Simulation summary

HSE06 on r²SCAN geometries run on amorphous oxide of Ga and Zn in the atomic ratio 5:1, O atom (bonded to 3 Ga; 2.81 Å from the defect) at interstitial H (charge -1; as H on metal; nearest metals Ga at 1.5 Å, Ga at 2.5 Å, Ga at 2.8 Å, Ga at 2.9 Å and Ga at 2.9 Å) (remark: such values missed their lab check; a learned potential made the glass; usually not the lowest form at this charge; includes a lasting rearrangement of the glass) finished: C_Q (e²qQ/h) of ¹⁷O = 5.90 MHz
HSE06 on r²SCAN geometries run on a-In–Ga–Zn–O with cation ratio In:Ga:Zn = 2:1:1, O atom (bonded to 3 In and 1 Ga; 3.88 Å from the defect) at interstitial H (charge -1; as a hydroxyl; nearest metals In at 2.4 Å, Ga at 2.5 Å, In at 2.8 Å, In at 2.8 Å and In at 3.2 Å) (remark: such values missed their lab check; a learned potential made the glass; it may ionize in a larger cell; metals trap two of the electrons, and in HSE06 such forms are almost never as stable as charge +1; includes a lasting rearrangement of the glass; the sign means little, as η is near 1) finished: C_Q (e²qQ/h) of ¹⁷O = -2.35 MHz
r2SCAN run on amorphous In-Ga-Zn oxide (In:Ga:Zn = 1:4:1), O atom (bonded to 3 Ga; 3.70 Å from the defect) at an O vacancy holding two H (charge +2; as one H on metal and a hydroxyl; the missing O was bonded to 2 Ga and 1 Zn; nearest metals Ga at 1.9 Å, Ga at 2.2 Å, Zn at 2.6 Å, Ga at 3.0 Å and Ga at 3.6 Å) (remark: such values missed their lab check; a learned potential made the glass) finished: C_Q (e²qQ/h) of ¹⁷O = 5.38 MHz, quadrupolar asymmetry parameter ηQ = 0.40
HSE06 on r²SCAN geometries run on amorphous oxide of In and Zn in the atomic ratio 1:3, O atom (of a hydroxyl; neighbours Zn at 1.99 Å (which has 4 O), Zn at 1.99 Å (3 O), Zn at 2.25 Å (4 O); H at 0.993 Å; 0.99 Å from the defect) at an O vacancy holding two H (charge +2; as one H on metal and a hydroxyl; the missing O was bonded to 4 Zn; nearest metals Zn at 1.9 Å, Zn at 1.9 Å, Zn at 2.1 Å, Zn at 3.2 Å and Zn at 3.4 Å) (remark: such values missed their lab check; a learned potential made the glass; the sign means little, as η is near 1) finished: C_Q (e²qQ/h) of ¹⁷O = -4.56 MHz, quadrupolar asymmetry parameter ηQ = 0.92
HSE06 on r²SCAN geometries run on amorphous In-Ga-Zn oxide (In:Ga:Zn = 4:1:1), O atom (bonded to 2 In and 1 Ga; 2.85 Å from the defect) at an O vacancy with one H 3.2 Å away (charge -1; as H on metal; the missing O was bonded to 2 In, 1 Ga and 1 Zn; the metals nearest to the vacant site are Ga at 1.5 Å, In at 1.9 Å, In at 2.1 Å, Ga at 3.7 Å and In at 3.8 Å) (remark: such values missed their lab check; a learned potential made the glass; it may ionize in a larger cell; metals trap two of the electrons, and in HSE06 such forms are almost never as stable as charge +1; includes a lasting rearrangement of the glass) finished: C_Q (e²qQ/h) of ¹⁷O = 4.00 MHz
HSE06 on r²SCAN geometries run on a-In–Ga–Zn–O with cation ratio In:Ga:Zn = 3:2:1, O atom (bonded to 1 In and 2 Ga; 1.68 Å from the defect) at an O vacancy holding two H (charge +2; as one H on metal and a hydroxyl; the missing O was bonded to 3 In and 1 Ga; nearest metals In at 2.1 Å, In at 2.2 Å, Ga at 2.4 Å, In at 2.4 Å and Ga at 3.7 Å) (remark: such values missed their lab check; a learned potential made the glass) finished: C_Q (e²qQ/h) of ¹⁷O = -3.74 MHz
r2SCAN run on amorphous Ga-Zn oxide (Ga:Zn = 1:1), O atom (bonded to 1 Ga and 2 Zn at 1.86 to 1.92 Å), defect-free, quenched sample 5 (remark: such values missed their lab check; a learned potential made the glass) finished: C_Q (e²qQ/h) of ¹⁷O = 4.73 MHz, quadrupolar asymmetry parameter ηQ = 0.69
r2SCAN run on amorphous oxide of In and Ga in the atomic ratio 1:2, O atom (bonded to 2 In and 1 Ga; 2.74 Å from the defect) at interstitial H (charge -1; as a hydroxyl; nearest metals In at 2.5 Å, In at 2.5 Å, Ga at 2.5 Å, Ga at 2.6 Å and In at 2.6 Å) (remark: such values missed their lab check; a learned potential made the glass; metals trap two of the electrons, and in HSE06 such forms are almost never as stable as charge +1) finished: C_Q (e²qQ/h) of ¹⁷O = 5.71 MHz, quadrupolar asymmetry parameter ηQ = 0.31
HSE06 on r²SCAN geometries run on amorphous oxide of In and Zn in the atomic ratio 1:2, O atom (bonded to 3 In and 1 Zn; 3.95 Å from the defect) at interstitial H (charge +1; as a hydroxyl; nearest metals Zn at 2.5 Å, Zn at 2.5 Å, Zn at 2.7 Å, Zn at 2.7 Å and In at 2.8 Å) (remark: such values missed their lab check; a learned potential made the glass; the sign means little, as η is near 1) finished: C_Q (e²qQ/h) of ¹⁷O = 2.46 MHz
LAK on r²SCAN geometries run on amorphous In-Ga oxide (In:Ga = 2:1), O atom (bonded to 4 In; 3.67 Å from the defect) at interstitial H (charge -1; as a hydroxyl; nearest metals Ga at 2.5 Å, In at 2.5 Å, In at 2.9 Å, In at 2.9 Å and Ga at 2.9 Å) (remark: such values missed their lab check; a learned potential made the glass; metals trap two of the electrons, and in HSE06 such forms are almost never as stable as charge +1; includes a lasting rearrangement of the glass) finished: C_Q (e²qQ/h) of ¹⁷O = 2.27 MHz
r2SCAN run on amorphous oxide of In and Zn in the atomic ratio 1:1, O atom (bonded to 3 In and 1 Zn at 1.94 to 2.42 Å), quenched structure 5, no defects (remark: such values missed their lab check; a learned potential made the glass) finished: C_Q (e²qQ/h) of ¹⁷O = 4.21 MHz, quadrupolar asymmetry parameter ηQ = 0.84
r2SCAN run on amorphous oxide of In and Ga in the atomic ratio 1:5, O atom (bonded to 3 Ga; 2.80 Å from the defect) at an O vacancy (charge +2; the missing O was bonded to 1 In and 2 Ga; nearest metals Ga at 2.2 Å, In at 2.3 Å, Ga at 2.7 Å, Ga at 2.9 Å and Ga at 3.3 Å) (remark: such values missed their lab check; a learned potential made the glass) finished: C_Q (e²qQ/h) of ¹⁷O = 4.73 MHz, quadrupolar asymmetry parameter ηQ = 0.14
r2SCAN run on amorphous In-Ga oxide (In:Ga = 1:1), O atom (bonded to 3 In at 2.04 to 2.10 Å), defect-free, quenched sample 6 (remark: such values missed their lab check; a learned potential made the glass) finished: C_Q (e²qQ/h) of ¹⁷O = 5.08 MHz, quadrupolar asymmetry parameter ηQ = 0.39
r2SCAN run on a-In–Ga–Zn–O with cation ratio In:Ga:Zn = 1:1:4, O atom (bonded to 1 In, 1 Ga and 1 Zn; 3.47 Å from the defect) at an O vacancy holding one H (charge -1; as H on metal; the missing O was bonded to 1 Ga and 2 Zn; nearest metals Zn at 1.4 Å, Ga at 1.8 Å, Zn at 2.0 Å, Zn at 3.4 Å and In at 3.6 Å) (remark: such values missed their lab check; a learned potential made the glass; it may ionize in a larger cell; metals trap two of the electrons, and in HSE06 such forms are almost never as stable as charge +1) finished: C_Q (e²qQ/h) of ¹⁷O = -3.29 MHz, quadrupolar asymmetry parameter ηQ = 0.69
r2SCAN run on a-In–Ga–Zn–O with cation ratio In:Ga:Zn = 1:1:2, O atom (bonded to 2 In, 1 Ga and 1 Zn; 2.92 Å from the defect) at an O vacancy (charge +2; the missing O was bonded to 1 In, 1 Ga and 1 Zn; nearest metals In at 2.2 Å, Ga at 2.3 Å, Zn at 2.4 Å, Zn at 3.2 Å and Zn at 3.3 Å) (remark: such values missed their lab check; a learned potential made the glass) finished: C_Q (e²qQ/h) of ¹⁷O = -3.03 MHz, quadrupolar asymmetry parameter ηQ = 0.24
r2SCAN run on a-In–Ga–Zn–O with cation ratio In:Ga:Zn = 1:3:6, O atom (neighbours Ga at 1.86 Å (which has 4 O), Zn at 1.99 Å (4 O), Zn at 2.02 Å (3 O), Zn at 2.03 Å (5 O); 2.54 Å from the defect) at an O vacancy holding one H (charge +1; as H on metal; the missing O was bonded to 1 In, 1 Ga and 2 Zn; nearest metals Zn at 1.9 Å, Zn at 2.0 Å, Ga at 2.4 Å, In at 2.4 Å and Zn at 2.9 Å) (remark: such values missed their lab check; a learned potential made the glass) finished: C_Q (e²qQ/h) of ¹⁷O = -1.83 MHz, quadrupolar asymmetry parameter ηQ = 0.87